First-principles data

amorphous In-Ga-Zn oxide (In:Ga:Zn = 2:1:3), Zn atom (bonded to 4 O; 3.94 Å from the defect) at an O vacancy (charge 0; the missing O was bonded to 3 In; nearest metals In at 1.9 Å, In at 2.0 Å, In at 2.6 Å, Ga at 2.7 Å and Ga at 3.2 Å) | r²SCAN (remark: not checked against measurements; a learned potential made the glass; with the core hole its sign may differ) | initial-state Zn 1s binding-energy shift (relative to its element's mean in the defect-free film): -0.03 eV | initial-state Zn 1s binding-energy shift (relative to the same atom without the defect): -0.03 eV
diamond cubic Si (space group Fd-3m, No. 227), hydrogen–sulfur defect pair (Hᵢ–S_{Si}), in its lowest form at each charge | HSE | relaxation volume (charge +1, Fermi level at the valence band top): 5.0 Å³ | relaxation volume (charge +1, Fermi level at the conduction band bottom): 2.2 Å³ | slope of the formation energy with tensile biaxial strain in the (001) plane (charge +1, Fermi level at the valence band top): -39 meV/% | slope of the formation energy with tensile strain under uniaxial stress along [110] (charge +1, Fermi level at the valence band top, minimum over orientations): -42 meV/% | slope of the formation energy with tensile strain under uniaxial stress along [110] (charge +1, Fermi level at the valence band top, maximum over orientations): 6 meV/%
amorphous In-Ga-Zn-O (In:Ga:Zn = 3:1:2), O vacancy (charge +1; the missing O was bonded to 1 In, 2 Ga and 1 Zn; nearest metals In at 1.8 Å, Ga at 2.1 Å, Zn at 2.1 Å, Ga at 2.2 Å and In at 3.8 Å) | HSE (remark: not checked against measurements; a learned potential made the glass; it may ionize in a larger cell) | energy relative to the mean of the two neighbouring charge states (positive if this form is never stable): 0.76 eV
*SiH₃SiH decomposition to *SiH₃ + *SiH over the Si-terminated (021) facet of ZrSi₂ (lattice constants c < a < b) | rev-vdW-DF2 (remark: not checked against measurements; a bond is so stretched that an adsorbate may be little more than its pieces) | reaction energy (each species adsorbed separately): -0.68 eV